Calculations on Al–Cl bond scission of AlCl* to Al* + Cl* over Co(0001) with harmonic transition-state theory on rev-vdW-DF2 (remark: this method missed its lab check on barriers) yield a decadic logarithm of the forward rate coefficient in s⁻¹ at 200 °C of 5.0, a decadic logarithm of the forward rate coefficient in s⁻¹ at 300 °C of 6.3, a decadic logarithm of the forward rate coefficient in s⁻¹ at 400 °C of 7.2, a log10(k<sub>rev</sub>/s⁻¹) at 300 °C, per site at unit coverages of 10.7 and a log10 of the reaction probability per incident gas molecule at 300 °C of 0.0.